* amorphous In-Zn oxide (In:Zn = 2:1), In atom (bonded to 5 O; 3.59 Å from the defect) at interstitial H (charge -1; as H on metal; nearest metals In at 1.9 Å, In at 2.1 Å, In at 3.6 Å, In at 3.7 Å and In at 3.8 Å): r²SCAN (remark: such values missed their lab check, which had only other elements; a learned potential made the glass; usually not the lowest form at this charge) quadrupole coupling C_Q of ¹¹⁵In 252 MHz, field-gradient asymmetry η 0.39
* monoclinic ZrO2 (space group P21/c), N on O's site next to interstitial H, charge -1, spin 1/2, on the O site with 3 Zr at a mean 2.09 Å, about C1 symmetry, nucleus: Zr with 7 O at 2.03 to 2.28 Å, 3.35 Å from the atom with the most spin: PBEsol on HSE06 geometries (remark: hardly checked against measurements for such a metal; this charge is never the stable one; the orbital term is left out, and may be large; the isotropic part lacks core polarization) axial ⁹¹Zr hyperfine coupling b (A∥ = a + 2b) -1.90 MHz
* a-InGaZnO4 obtained at a quenching rate of 270 K ps⁻¹, Zn atom (bonded to 5 O; to 6 O without the defect; 2.28 Å from the defect) at interstitial H (charge -1; as a hydroxyl; nearest metals Zn at 2.2 Å, Zn at 2.3 Å, In at 2.5 Å, In at 2.6 Å and In at 2.7 Å): r²SCAN (remark: not checked against measurements; a learned potential made the glass; metals trap two of the electrons, and in HSE06 such forms are almost never as stable as charge +1; includes a lasting rearrangement of the glass; without the cell's charged background, about 0.2 eV higher per unit of positive charge; with the core hole its sign may differ) initial-state Zn 1s binding-energy shift (relative to its element's mean in the defect-free film) 0.03 eV, initial-state Zn 1s binding-energy shift (relative to the same atom without the defect) 0.20 eV
* O-site N in amorphous In-Zn mixed oxide ([In]:[Zn] = 1:2), 4-fold O site, pre-defect Zn–O distances 1.88/1.92/1.94/2.12 Å: HISS (remark: a learned potential made the glass; not checked against measurements, and a related check on crystals missed; a single hole may be bound too weakly; one site in one model) transition level below conduction band (+1/0) 1.12 eV, transition level below conduction band (0/-1) 0.60 eV, transition level above valence band (+1/0) 1.77 eV, transition level above valence band (0/-1) 2.30 eV